First-principles data

We ran HSEsol on trigonal PtPbAsO6 (P312) and found that its near-Fermi-level density of states (DOS, window half-width ≈ 0.4 eV) is 0.229 states/eV per atom. We ran DD-PBE0 on a neutral helium interstitial in tetragonal Fr2NbSeBr5 (I4mm) (36-atom simulation cell) and found that its calculated largest energy gap near the Fermi level is 3.248 eV and its calculated energy gap between occupied and unoccupied states is 3.248 eV.